Calculated properties

| Formula | Space group | System | Functional | Remark | Result |
|---|---|---|---|---|---|
| R8 Ge | R-3 | +1% equibiaxial strain in (0001) | PET-OMAD-S (machine-learned potential) | - | energy relative to the unstrained cell 1.502 meV/atom; mean in-plane stress, positive in tension 1.173 GPa |
| BaMn2O6Sr | P-6m2 | ε_[1-100] = +1.2%, uniaxial | MACE-MPA-0 (machine-learned potential) | not the ground state | energy relative to the unstrained cell 0.795 meV/atom; uniaxial stress, positive in tension 1.521 GPa |
| CoFe2 | Fmmm | +1.5% biaxial strain parallel to (010), zero out-of-plane strain | MEAM (force field) | - | energy relative to the unstrained cell 7.398 meV/atom; mean in-plane stress, positive in tension 6.581 GPa |
| AuCu I | - | +1% biaxial strain parallel to (001), zero out-of-plane strain | PET-OMat-S (machine-learned potential) | - | energy relative to the unstrained cell 2.542 meV/atom; mean in-plane stress, positive in tension 2.662 GPa |